DFT results

Task: estimate the PBEsol result for BiSbV2O8 [#3] (biaxially strained by +3% in the (100) plane) (remark: without LO-TO splitting).
Answer: highest-frequency Γ mode without LO–TO splitting 882 cm-1

Q: What does r²SCAN give for CsKH2I4 [I422] (remark: without LO-TO splitting)?
A: The highest-frequency Γ mode without LO–TO splitting is 756 cm-1.

Task: estimate the PET-OMAD-S (machine-learned potential) result for MoWNb2 [#216] (remark: without LO-TO splitting).
Answer: highest-frequency Γ mode without LO–TO splitting 244 cm-1

Task: estimate the MACE-MPA-0 (machine-learned potential) result for HfTaZn [Ima2] (remark: without LO-TO splitting).
Answer: highest-frequency Γ mode without LO–TO splitting 220 cm-1

Q: What does HSE06 give for Rh2CoAl4 [R-3m] (remark: without LO-TO splitting)?
A: The highest-frequency Γ mode without LO–TO splitting is 356 cm-1.

Q: What does PBEsol give for Pb2CGe [#42] (remark: without LO-TO splitting)?
A: The highest-frequency Γ mode without LO–TO splitting is 690 cm-1.

Q: What does LDA give for GaKPH [#156] (remark: without LO-TO splitting)?
A: The highest-frequency Γ mode without LO–TO splitting is 1617 cm-1.

Q: What does MACE-MPA-0 (machine-learned potential) give for AlIn3SbP3 [#25] (in the unit cell of In3AlAsP3) (remark: without LO-TO splitting)?
A: The highest-frequency Γ mode without LO–TO splitting is 418 cm-1.